DFT results

- CoV2Se4(010) slab (C2/m, No. 12), slab thickness = 5.0 Å: DFT-PBEsol magnetic moment 0.14 μB per atom
- 2H-barium manganese trioxide(11-20) slab (P6_3/mmc, No. 194), slab thickness = 5.8 Å: DFT-PBE (remark: not the ground state) magnetic moment 0.60 μB per atom
- CrMnAlSb (P21), (001) surface, 9.9 Å film: optB88-vdW magnetic moment 1.18 μB per atom
- CoCu(10-10) slab (P6_3/mmc, No. 194), slab thickness = 4.3 Å: DFT-PBEsol magnetic moment 0.89 μB per atom
- Ti2NbVO8 (C222, No. 21): DFT-PBE magnetic moment 0.16 μB per atom
- cobalt metal(001) slab (Fm-3m, No. 225), slab thickness = 19.3 Å: DFT (LDA) magnetic moment 1.58 μB per atom
- TiTaO4(110) slab (I4_1md, No. 109), slab thickness = 9.5 Å: DFT-r2SCAN magnetic moment 0.17 μB per atom
- FeNiB (Ima2, No. 46): PW91 magnetic moment 0.65 μB per atom